Simulation summary

* amorphous InGaZnO4 quenched at 270 K/ps, In atom (neighbours O at 2.12, 2.21, 2.22, 2.25 and 2.46 Å; H at 1.79 Å; nearest metal Ga at 3.09 Å; 1.79 Å from the defect) at an O vacancy holding two H (charge 0; as two H on metals; the missing O was bonded to 2 In, 1 Ga and 1 Zn; nearest metals Ga at 1.8 Å, In at 2.2 Å, In at 2.3 Å, Zn at 2.3 Å and In at 3.6 Å): LAK on r2SCAN geometries (remark: such values missed their lab check, which had only other elements; a learned potential made the glass) C_Q (e²qQ/h) of ¹¹⁵In -344 MHz, quadrupolar asymmetry 0.40
* α-Al2O3 in R-3c, Ta on Al's site, charge +2, no free-carrier scattering, 1e20 defects/cm³, averaged over directions: PBEsol (partly with r2SCAN force constants) + T-matrix and Boltzmann transport (remark: the same calculation in r2SCAN missed its lab check on dopants that give free carriers; may not be converged in the phonon mesh) κ_lat at room temperature with the defects modeled as pure mass disorder 26.0 W/m-K
* PbTiO3(001) thin-film capacitor (polar tetragonal P4mm phase) with Ir-terminated IrAl(001) electrodes at zero bias (short circuit), 17 cation layers, TiO2-terminated, CsCl-type IrAl strained to match the film, abrupt interfaces, single domain: r2SCAN+rVV10 (remark: not checked against measurements) bulk ⟨Δz⟩ (mean out-of-plane polar cation–anion offset) 0.41 Å
* the reaction NH* + O* → OH* + N* on Si-terminated CoSi2(111) precovered with 5.4 SiCl per nm², 1.12 nm² cell: harmonic transition-state theory on rev-vdW-DF2 (remark: this method missed its lab check on clean surfaces' barriers; a lower minimum lies just before the saddle; only an estimate, as no saddle converged) log10 of the forward rate coefficient in s⁻¹ per surface site at 200 °C, for unit coverages of the reactants 7.8, log10 of the forward rate coefficient in s⁻¹ per surface site at 300 °C, for unit coverages of the reactants 9.0, log10 of the forward rate coefficient in s⁻¹ per surface site at 400 °C, for unit coverages of the reactants 9.9
* In-Ga-O in the amorphous phase (In:Ga at. ratio 1:2), O atom (bonded to 2 In and 1 Ga; 3.99 Å from the defect) at an O vacancy (charge 0; the missing O was bonded to 2 In and 2 Ga; nearest metals Ga at 1.5 Å, In at 1.9 Å, In at 2.3 Å, Ga at 2.5 Å and Ga at 3.4 Å): HSE06 on r2SCAN geometries (remark: such values missed their lab check; a learned potential made the glass) NQCC C_Q for ¹⁷O 4.97 MHz
* unsupported 5-cation-layer ZrO2 (101) slab cleaved from the tetragonal P42/nmc phase, hkl in the 3.6 × 3.6 × 5.2 Å cell setting, 2 H2O/45 Å² adsorbed on each face: PBEsol on r2SCAN+rVV10 geometries (remark: not checked against measurements) energy with respect to the bulk monoclinic (P21/c) phase and isolated H2O at 0 K 162.8 meV per cation, energy of the uncleaved crystal above the bulk monoclinic phase (space group P21/c) 78.7 meV per cation
* decomposition of surface-bound HCOOH to surface-bound COOH and hydrogen adatom on Co(0001): rev-vdW-DF2 (remark: this method missed its lab check; the barrier may be far too high, as the path may not begin at the reactant's lowest pose) intrinsic activation energy of the surface step, from the adsorbed reactant 0.40 eV, saddle-point energy with respect to the gaseous reactant -0.25 eV
* the gas-phase insertion SnCl4 + SiF2 → Sn(SiClF2)Cl3: ωB97X-D3(BJ) entropy change of the reaction at 298 K and 1 bar -150.0 J/(mol K), ZPE correction to ΔH_rxn 7.6 kJ/mol
* lanthanum substituted on the hafnium site at the 180° domain wall on (010) in ferroelectric Pca2_1 HfO2, with the tetragonal pattern reversed and the polar layers in register, which is locally Pbca, charge -1, defect at (0, 0, 0) of the non-polar parent's cell, one defect per 53 Å² of wall, wall moving with oxygen staying in its cation tetrahedron: HSE06 on r2SCAN+rVV10 geometries (remark: not checked against measurements) domain-wall motion barrier without the defect, for the same wall area 1.934 eV
* Ca-doped antipolar orthorhombic Pbca Hf0.5Zr0.5O2 with 3.12% Ca on the cation sites and 1.56% charge-compensating O vacancies on the O sites, +1% biaxial strain relative to the polar phase's (111) plane, lowest-energy orientation for this phase, one Zr16Hf15CaO63 SQS cell: r2SCAN+rVV10 average volume per cation 33.99 Å^3, average in-plane normal stress, (σ_1 + σ_2)/2, tension positive 4.8 GPa
* gas-phase dissociation PdCl2(PMe3)⁺ → PdCl2 + PMe3⁺: ωB97M-V//ωB97X-D3(BJ) (remark: not checked against measurements) ΔE_diss(0 K) 2.17 eV
* Cl adsorbed on clean GaAs(110), coverage 8.9 nm⁻², reaction HCl(g) → Cl(surface) + 1/2 H2(g), in-plane supercell area: 1.35 nm2: RPBE//r2SCAN+rVV10 (remark: r2SCAN+rVV10 missed its lab check on metals; a rebuilt layer, which a real surface needn't reach) integral reaction energy at this coverage, averaged from zero coverage -0.52 eV
* gas-phase dissociation Mo(allyl)(CO)⁺ → Mo(CO)⁺ + allyl: ωB97M-V//ωB97X-D3(BJ) (remark: not checked against measurements; a ground state's spin is unsure) ΔE_diss(0 K) 2.78 eV
* gaseous BCl2Br, name: bromodichloroborane: r2SCAN-D4//ωB97X-D3(BJ) (remark: this method's mean absolute error is over its lab check's limit) vertical ionization energy 10.60 eV
* H + Ga system (two neutral atoms in free space), lowest-energy electronic solution found, classical scattering integral over the repulsive part of the pair potential, energy as E_CM: scalar-relativistic PBE0 (remark: not checked against measurements) elastic momentum-transfer cross section Q_m at 100 eV 0.807 Å², elastic momentum-transfer cross section Q_m at 300 eV 0.359 Å², elastic momentum-transfer cross section Q_m at 1000 eV 0.130 Å², elastic momentum-transfer cross section Q_m at 3000 eV 0.0403 Å²
* H ingress at the Si-terminated (112) face of MoSi2 (tetragonal), the most weakly bound atom of an adsorbed layer of 9.7 H atoms/nm² (8 per cell), with the others left on the surface, from its most stable site up to 2.15 Å deep to that 2.15 to 4.3 Å deep, no tunneling: rev-vdW-DF2 + harmonic transition-state theory (remark: not checked against measurements) common logarithm of the first-order rate constant (s⁻¹) at 200 °C 9.9, common logarithm of the first-order rate constant (s⁻¹) at 300 °C 10.5, common logarithm of the first-order rate constant (s⁻¹) at 400 °C 10.9
* tetragonal LaPd2Si2 in I4/mmm, r²SCAN geometry: LAK + Boltzmann transport with a constant mean free path (remark: the same calculation in r2SCAN missed its lab check) apparent carrier concentration from the magnitude of the mean Hall coefficient at 295 K 11.5 ×10²² cm⁻³, Hall mobility per nanometre of carrier mean free path (T = 295 K) 0.442 cm²/Vs
* gaseous Ru(allyl), name: (allyl)ruthenium: ωB97M-V without VV10//ωB97X-D3(BJ) (remark: not checked against measurements) static isotropic electronic polarizability α_iso 10.6 Å^3
* RuSi in Pm-3m, off-center H on Si's site: GGA-PBEsol (remark: not checked against measurements) formation energy relative to the most stable H site in the extreme Ru-rich limit, where a native defect has zero formation energy 0.00 eV, formation energy relative to the most stable H site in the extreme Si-rich limit, where a native defect has zero formation energy 1.44 eV, E_f − E_f,min for H sites at mid-range chemical potentials 0.00 eV
* Σ85 (920)[001] symmetric tilt grain boundary in fcc Al: RPBE (remark: the same calculation in r2SCAN missed its lab check) grain boundary formation energy 0.516 J m-2
* Sb_Mo in Mo3Si(110) (Si-terminated, site depth 2.4 Å): BEEF-vdW on rescaled rev-vdW-DF2 geometries (remark: the same calculation in rev-vdW-DF2 missed its lab check on pure metals; metastable, as a structure with a displaced host atom lies over 1 eV lower) reaction energy of Sb-for-Mo substitution by SbH3 gas, with 3/2 H2(g) and solid Mo as by-products 1.79 eV, segregation energy relative to the equivalent site 4.1 Å below the surface (negative if this site is favored) 0.13 eV
* bare Ru(0001) slab, surface Ru atom (bonded to 9 Ru, and to N of the adsorbate; level with the adsorbate-free surface's top heavy atom) beside intact adsorbed pyridine, coverage 0.99 × 10¹⁴ cm⁻²: RPBE ΔSCF on r2SCAN+rVV10 geometries (remark: its lab check passed, but had no case like this) Ru 3d5/2 core-level binding energy (CLBE, Fermi-level reference, aligned to one measured peak) 279.87 eV, Ru 3d5/2 relative binding energy (substrate line set to zero) -0.13 eV
* aqueous cleavage of the Si-N bond of SiH3-NHSiH3 (a cluster model of hydrogen-rich nitride or polysilazane) by F⁻, 3 additional explicit H₂O, etchant at 1 mol L⁻¹, associative reaction path: DLPNO-CCSD(T)/CBS//B3LYP-D4 plus ωB97M-V/SMD solvation (remark: this method missed its lab check; rough, as its top isn't a saddle; ωB97M-V's Si-N barriers are far below those from measured etch rates) ΔG‡ at 25 °C (maximum rise in G from the reactants or any prior minimum) 77.2 kJ/mol, per-bond log10 TST rate (rate in s⁻¹) for 1 M etchant at T = 25 °C -0.7
* zinc blende Al0.75Sc0.25N with Ga on 25% of the cation sites, stress-free, one quasi-random Al24Sc12Ga12N48 cell: r2SCAN+rVV10 effective coordination number (ECN) of Al 4.0, mean Al bond length 1.907 Å, effective coordination number (ECN) of Sc 4.0, mean Sc bond length 2.065 Å, effective coordination number (ECN) of Ga 4.0, mean Ga bond length 1.957 Å
* Mg substituting for Al at the (101)[010] symmetric tilt grain boundary in θ-CuAl2, solute coverage of 1.08 nm⁻²: RPBE (remark: not checked against measurements; a lower structure of the clean boundary exists) segregation energy at the most favourable site relative to the corresponding bulk CuAl2 site, negative if bound -0.28 eV
* β-Si3N4 in P63/m, O on N's site next to interstitial O, in its lowest form at each charge: DD-r2SCAN (remark: not checked against measurements) relaxation volume of the defect with charge 0 2.9 Å^3
* gas-phase reaction CoCp(CO) + B(OH)(OSiH3)2 → CoH(OB(OSiH3)2)Cp(CO), second reactant: a molecular model of boron's hydroxyl; surface modeled: silica: PW6B95-D3(BJ)//ωB97X-D3(BJ) (remark: not checked against measurements) transition-state enthalpy relative to the separated reactants at 298 K for the triplet pathway 126.2 kJ/mol
* α-cristobalite SiO2(101) surface with 4.9 single silanol groups per nm², O atom (in C4H11O2Si; bonded to C and Si; accepting an H bond from O) of the adsorbed product of the step O-Si(nPr)(OMe)2* + H2O → O-Si(nPr)(OH)(OMe)* + MeOH (earlier: Si(nPr)(OMe)3 binds at O-H and loses OMe as MeOH), coverage 0.61 × 10¹⁴ cm⁻²: r2SCAN+rVV10 (remark: the product may have lower forms) interatomic distance between bonded O and C atoms 1.43 Å, interatomic distance between bonded O and Si atoms 1.64 Å, hydrogen-bond distance to the H of the donor O–H group 1.94 Å, vertical position with respect to the top non-H surface atom prior to adsorption 1.4 Å
* gaseous W(CO)(PH3)⁻, doublet, anion of: carbonyl(phosphine)tungsten: ωB97X-D3(BJ) vibrational zero-point energy 0.955 eV, minimum harmonic frequency ω_min 121 cm⁻¹, highest normal-mode frequency (harmonic) 2351 cm⁻¹
* unimolecular decomposition AsFBr⁻ → Br + AsF⁻ in vacuum: ωB97M-V//ωB97X-D3(BJ) (remark: not checked against measurements; a ground state's spin is unsure) ΔE_diss(0 K) 3.21 eV
* orthorhombic Y2Al in Pnma, geometry optimized at the r²SCAN level, axis convention b < a < c: HSE06 + Boltzmann transport with a constant relaxation time (remark: the same calculation in r2SCAN missed its lab check on Hall coefficients for a constant mean free path) ordinary Hall effect (OHE) coefficient in a weak a-axis magnetic field at 295 K (negative for electrons) 0.272 ×10⁻¹⁰ m³/C, 295 K ordinary Hall coeff. (low field, B along b, − for electrons, + for holes) 2.60 ×10⁻¹⁰ m³/C, normal Hall coefficient at 295 K in a weak magnetic field parallel to c (negative for n-type conduction) -7.02 ×10⁻¹⁰ m³/C, direction-averaged ordinary low-field Hall coefficient R_H at 295 K (negative for electrons) -1.38 ×10⁻¹⁰ m³/C
* aqueous equilibrium C2H6O7P2²⁻ ⇌ C2H5O7P2³⁻ + H⁺, ligand, in any protonation state: 1-hydroxyethane-1,1-diphosphonate: PBE0-D3(BJ)/SMD//B3LYP-D4 with 12 explicit outer waters (remark: the method's mean absolute error on like measurements is 1.6 log units) pKa value at 25 °C 5.8